Calculated properties

With transition-state theory on rev-vdW-DF2//r2SCAN+rVV10 (no better than guessing on published processes), we obtain for the initial uptake of tetrakis(dimethylamido)zirconium with no inhibitor on bare Cu(111) surface versus an amorphous Si$_{3}$N$_{4}$ surface with 4.3 NH$_{2}$ per nm² and 4.3 NH per nm² (precursor supplied at 10 Pa) (remark: this method missed its lab check on sticking probabilities; first steps on ideal surfaces, not a film's selectivity; one patch of a glass that a learned potential made; the slab has a lower form; this approach missed its lab check on selectivity; uptake on Cu(111) may be too high) a base-10 logarithm of the uptake rate on Cu(111) relative to Si$_{3}$N$_{4}$ at 150 °C of 2.8, a base-10 logarithm of the uptake rate on Cu(111) relative to Si$_{3}$N$_{4}$ at 250 °C of 3.2 and a base-10 logarithm of the uptake rate on Cu(111) relative to Si$_{3}$N$_{4}$ at 350 °C of 3.1.
Calculations on cubic intermetallic RhAl (space group Pm$\bar{3}$m) with RPBE on rescaled r2SCAN geometries (remark: not checked against measurements) yield a bulk ballistic conductance per unit area along [011] at room temperature of 0.420 ×10¹⁵ S/m².
With LDA, we obtain for wurtzite AlN with Zn on 18.8% of the cation sites and compensating vacancies on 6.25% of the N sites (zero stress, one Al$_{39}$Zn$_{9}$N$_{45}$ special quasirandom structure (SQS)) a static k value perpendicular to the c-axis at fixed strain of 8.29 and a static relative permittivity ε$_{r}$ along c at constant strain of 10.11.
With r2SCAN-D4//PBE0-D3(BJ), we obtain for the gas-phase reaction Hf(iPr)4 → Hf(iPr)3 + iPr (remark: not checked against measurements) a reaction enthalpy for bond cleavage at 298 K of 275.7 kJ/mol.
With rev-vdW-DF2//r2SCAN+rVV10, we obtain for tetrakis(dimethylamido)hafnium adsorbed on a full inhibitor layer of acetic acid (bound by AcOH + OH* → C2H3O2* + H2O; 5.6 per nm²) on OH-covered Cu$_{2}$O(100) (5.6 bridging OH per nm²), a model for native Cu oxide (1.43 nm² supercell) (remark: not checked against measurements) a molecular E$_{ads}$, negative for exothermic adsorption of -0.24 eV.
Calculations on the gas-phase reaction Zn(iPr)2 + NH3 → Zn(iPr)(NH2) + C3H8 with r2SCAN-D4//PBE0-D3(BJ) (remark: not checked against measurements) yield a ΔrH(298 K) of -58.0 kJ/mol.
With r2SCAN-D4//ωB97X-D3(BJ), we obtain for the gas-phase DEA channel As(SH)$_{3}$ + e⁻ → As(SH)$_{2}$⁻ + SH (remark: not checked against measurements) a thermodynamic threshold energy at 0 K of 0.71 eV.
Calculations on a single Au adatom on bare θ-TaN(0001), ending in Ta with transition-state theory on r2SCAN+rVV10 with rev-vdW-DF2's prefactor (remark: this method missed its lab check on barriers; the slab's magnetism may be an artefact) yield a hopping rate per path in the easiest direction at 25 °C of 6.3e+06 s⁻¹, a hopping rate per path in the easiest direction at 100 °C of 7.6e+07 s⁻¹, a hopping rate per path in the easiest direction at 250 °C of 1.3e+09 s⁻¹ and a hopping rate per path in the easiest direction at 400 °C of 6.1e+09 s⁻¹.
Calculations on interstitial Fe in wurtzite GaN (space group P63mc) (charge +3, spin 5/2, about C3v symmetry, nucleus: Ga with 4 N at 1.93 to 1.99 Å, 3.87 Å from the atom with the most spin, mean of 3 alike) with HSE (remark: the isotropic part lacks core polarization) yield a ⁶⁹Ga A-tensor eigenvalue of least magnitude of -1.72 MHz, a ⁶⁹Ga principal hyperfine coupling constant (second largest in magnitude) of -2.50 MHz and a largest-magnitude principal value of the ⁶⁹Ga hyperfine tensor of -2.88 MHz.
With HSE, we obtain for Li on Ga's site next to a vacancy of O in beta-Ga2O3 (space group C2/m) (in its lowest form at each charge) (remark: the supercell may bias an open shell's anisotropy; not checked against measurements) a change in charged-state formation energy at E$_{F}$ = VBM, q = +2, hydrostatic ΔV/V = -1.5% of 85 meV, a change in charged-state formation energy at E$_{F}$ = VBM, q = +2, hydrostatic ΔV/V = +1.5% of -100 meV, a change in defect formation energy at -2% biaxial strain in the (001) plane for charge state +2, with the Fermi level at the VBM of 202 meV, a change in defect formation energy at +2% biaxial strain in the (001) plane for charge state +2, with the Fermi level at the VBM of -182 meV, a ΔE$_{f}$ (q = +2, E$_{F}$ = E$_{VBM}$) at -1% strain under uniaxial stress along [100] of 36 meV and a ΔE$_{f}$ (q = +2, E$_{F}$ = E$_{VBM}$) at +1% strain under uniaxial stress along [100] of -45 meV.
Calculations on a Ga atom (bonded to 5 O; 3.63 Å from the defect) at interstitial H (charge -1; as H on metal; nearest metals Zn at 1.6 Å, In at 2.3 Å, In at 2.6 Å, Ga at 3.4 Å and In at 3.6 Å) in In-Ga-Zn oxide (amorphous, 2:2:1 metal atomic ratio) with r²SCAN (remark: not checked against measurements; a learned potential made the glass; usually not the lowest form at this charge; without the cell's charged background, about 0.2 eV higher per unit of positive charge; with the core hole its sign may differ) yield an initial-state Ga 1s core-level shift (CLS) from the mean Ga binding energy in the defect-free film of 0.02 eV and an initial-state Ga 1s core-level binding energy shift relative to the same atom in the defect-free structure of -0.08 eV.
With rev-vdW-DF2//r2SCAN+rVV10, we obtain for the reaction GeH2* → GeH* + H* (decomposition of an adsorbed fragment; the group's H moves to a surface Ge atom that is bonded to its site) bridging neighbouring atoms of two dimers in one row (Si and Si) on otherwise clean pseudomorphic Si$_{0.5}$Ge$_{0.5}$(001)-2×1 on Si (−2.0% in-plane strain) (2.36 nm² surface cell) (remark: r2SCAN+rVV10 missed its lab check on barriers; a state with two lone dangling bonds may have a lower, spin-polarized form; one random arrangement of the alloy; other bonds change too) a reverse barrier of 1.02 eV.